tetragonal P4mm BaTiO₃(001) ferroelectric capacitor with Pt(001) electrodes under short-circuit boundary conditions, 17 cation planes thick, ending in TiO2, fcc Pt strained to fit the film, abrupt single-domain model, with Hf in place of all the outermost cations at its top interface, polarized toward the top interface, reached by spontaneous reversal from the opposite polarity by PBEsol on r2SCAN+rVV10 geometries (remark: the same calculation in HSE06 missed its lab check; a band edge may be pinned at the Fermi level) → electron injection barrier at the electrode from which the polarization points away 0.27 eV, electron barrier height for polarization directed toward the interface 0.37 eV, p-type SBH (polarization away from the interface) 1.56 eV, hole Schottky barrier height with polarization pointing toward the interface 1.45 eV
ferroelectric Pca2_1 Hf₀.₅Zr₀.₅O₂(001) film sandwiched between Mo(110) electrodes under short-circuit conditions, 8 cation planes thick, ordered alloy, bcc Mo strained to fit the film, abrupt single-domain model, polarization counted from cubic fluorite, with Sr in place of all the outermost cations and 1 O removed for each outermost cation at its top interface, polarized toward the top interface by TASK on r2SCAN+rVV10 geometries (remark: the same calculation in HSE06 missed its lab check; the film became distorted at an interface) → electron injection barrier at the electrode from which the polarization points away 2.27 eV, electron barrier height for polarization directed toward the interface 2.86 eV, p-type SBH (polarization away from the interface) 3.10 eV, hole Schottky barrier height with polarization pointing toward the interface 2.52 eV
Pca2_1 Hf₀.₅Zr₀.₅O₂(111) ferroelectric capacitor with Ir(111) electrodes under short-circuit boundary conditions, 6 cation planes thick, ordered alloy, fcc Ir strained to fit the film, abrupt single-domain model, polarization counted from cubic fluorite, with 1/2 O added and 1/2 H added for each outermost cation at its top interface, polarized toward the top interface by r2SCAN+rVV10 (remark: the same calculation in HSE06 missed its lab check) → electron injection barrier at the electrode from which the polarization points away 2.24 eV, electron barrier height for polarization directed toward the interface 2.93 eV, p-type SBH (polarization away from the interface) 2.35 eV, hole Schottky barrier height with polarization pointing toward the interface 1.66 eV
a shorted capacitor of polar (Pca21) ZrO2 (111) between Ru(0001) electrodes, 6 cation planes thick, hcp Ru strained to fit the film, abrupt single-domain model, polarization counted from cubic fluorite, with 1/2 O added and 1/2 H added for each outermost cation at its top interface, polarized toward the top interface by LDA on r2SCAN+rVV10 geometries (remark: the same calculation in HSE06 missed its lab check) → electron injection barrier at the electrode from which the polarization points away 1.41 eV, electron barrier height for polarization directed toward the interface 1.94 eV, p-type SBH (polarization away from the interface) 2.39 eV, hole Schottky barrier height with polarization pointing toward the interface 1.86 eV
a shorted capacitor of polar (Pca21) Hf0.5Zr0.5O2 (111) between Pt(111) electrodes, 6 cation planes thick, ordered alloy, fcc Pt strained to fit the film, abrupt single-domain model, polarization counted from cubic fluorite, with Si in place of all the outermost cations at its top interface, polarized away from the top interface by RPBE on r2SCAN+rVV10 geometries (remark: the same calculation in HSE06 missed its lab check; an electrode reconstructed; rough, as the potential in the film isn't linear; the film became distorted at an interface) → electron injection barrier at the electrode from which the polarization points away 3.24 eV, electron barrier height for polarization directed toward the interface 2.22 eV, p-type SBH (polarization away from the interface) 0.72 eV, hole Schottky barrier height with polarization pointing toward the interface 1.74 eV
monoclinic-phase (P21/c) Hf₀.₅Zr₀.₅O₂ (001) capacitor with shorted O-terminated IrO₂(100) top and bottom electrodes, 8 cation planes thick, ordered alloy, clamped to the polar phase's lattice, twofold axis a along the polar phase's long axis, rutile IrO2 strained to fit the film, abrupt single-domain model by LDA on r2SCAN+rVV10 geometries (remark: the same calculation in HSE06 missed its lab check) → electron barrier height averaged over both interfaces 1.98 eV, Φ_Bp (mean of top and bottom interfaces) 1.75 eV